Task: estimate the PBEsol result for trigonal Ba$_{3}$La$_{6}$CoNi$_{2}$ [P$\bar{3}$1m].
Answer: average volume per atom 35 Å³ per atom